Simulation summary

PBEsol+SOC run on Al₃Fe₄Si (space group P4/mmm), (110) face, 4.0 Å thick finished: surface energy per unit area = 2.19 J/m^2
HSE run on CoAsO4 (space group Imma), (110) surface, 4.0 Å film finished: surface energy per unit area = 0.44 J/m^2
AM05 run on MgHg2Zn2Te5 (space group R3m), (11-20) surface, 8.9 Å film (remark: doubtful: it includes the strain energy of another functional's geometry) finished: surface energy per unit area = 0.22 J/m^2
LDA run on Cl₂Rb (space group I4/mmm), (100) face, 9.0 Å thick (remark: doubtful: it includes the strain energy of another functional's geometry) finished: surface energy per unit area = 0.24 J/m^2
HSEsol run on BaCaZnAs2 (space group Cmc21), (110) surface, 8.4 Å film (remark: doubtful: it includes the strain energy of another functional's geometry) finished: surface energy per unit area = 0.92 J/m^2
r²SCAN run on CuNiO₂ (space group C2/m), (100) face, 4.8 Å thick (remark: doubtful) finished: surface energy per unit area = 0.74 J/m^2
optB88-vdW run on GaHf₂Zn₂ (space group Cmmm), (110) face, 8.0 Å thick (remark: doubtful: it includes the strain energy of another functional's geometry) finished: surface energy per unit area = 2.05 J/m^2
GGA-PBEsol run on AlB₂GaP₄ (space group Cm), (010) face, 7.0 Å thick finished: surface energy per unit area = 1.03 J/m^2
GGA-PBEsol run on AgCrSe₃Sn (space group Cmcm), (110) face, 10.8 Å thick finished: surface energy per unit area = 0.48 J/m^2
GGA-PBEsol run on Al₆Cu₃Mn (space group P3m1), (112̄0) face, 4.1 Å thick finished: surface energy per unit area = 1.44 J/m^2
HSE run on Br₄K₂Sn (space group C2/m), (110) face, 8.1 Å thick finished: surface energy per unit area = 0.07 J/m^2
r2SCAN+SOC run on AlMo₅Nb₆ (space group Immm), (001) face, 20.3 Å thick (remark: doubtful: it includes the strain energy of another functional's geometry) finished: surface energy per unit area = 2.82 J/m^2
PET-OMat-S (machine-learned potential) run on ordered ZnSe₀.₅Te₀.₅ (space group I4̄2d), (110) face, 10.4 Å thick finished: surface energy per unit area = 0.26 J/m^2
r²SCAN run on FePt₃V₂ (space group Cmmm), (010) face, 11.3 Å thick (remark: not the ground state; doubtful: the run may have ended in a false, metastable or unconverged electronic or spin state) finished: surface energy per unit area = 2.63 J/m^2
r²SCAN run on In₂Li₃ (space group R3̄m), (101̄1) face, 11.7 Å thick (remark: doubtful: it includes the strain energy of another functional's geometry) finished: surface energy per unit area = 0.71 J/m^2
HSE run on Cs2ThI6 (space group P-3m1), (10-10) surface, 14.5 Å film finished: surface energy per unit area = 0.05 J/m^2
HSE run on NiPdSn (space group P2₁/m), (100) face, 7.7 Å thick (remark: doubtful: it includes the strain energy of another functional's geometry) finished: surface energy per unit area = 1.38 J/m^2
PET-MAD-S 1.6+D3(BJ) (machine-learned potential) run on rubidium hydrosulfide (RbHS) (space group P2₁/m), (010) face, 20.2 Å thick finished: surface energy per unit area = 0.33 J/m^2
r²SCAN run on AuSn (space group P4/mmm), (110) face, 9.7 Å thick finished: surface energy per unit area = 0.39 J/m^2
r²SCAN run on Co₃FePd₃ (space group Imm2), (100) face, 5.3 Å thick (remark: doubtful: it includes the strain energy of another functional's geometry) finished: surface energy per unit area = 1.94 J/m^2
r²SCAN run on TaCo2Ni (space group I-4m2), (100) surface, 9.0 Å film (remark: doubtful) finished: surface energy per unit area = 2.86 J/m^2
GGA-PBEsol run on AsMnRu₂ (space group Fm3̄m), (110) face, 8.4 Å thick finished: surface energy per unit area = 1.61 J/m^2
HSE run on AuPtTi (space group I4mm), (110) face, 4.7 Å thick (remark: doubtful: it includes the strain energy of another functional's geometry) finished: surface energy per unit area = 1.53 J/m^2
HSE run on Rh2Pt (space group Pnma), (100) surface, 5.4 Å film (remark: doubtful: it includes the strain energy of another functional's geometry) finished: surface energy per unit area = 2.57 J/m^2